Computed values

Compound & Space group & Case & Theory & Result \\
\hline
PtSi2 & No. 225 & on the lattice of NiSi2 & WC & near-Fermi-level density of states (DOS, window half-width ≈ 0.2 eV) 0.275 states/eV per atom; mean Fermi speed 5.773 10⁵ m/s \\
YMnPb & No. 194 & on the lattice of ScMnPb & HSE06 & near-Fermi-level density of states (DOS, window half-width ≈ 0.2 eV) 0.561 states/eV per atom; electron spin polarization in an energy window around EF -40.52 %; maximum spin magnetic moment on a single atom 4.467 μ_B \\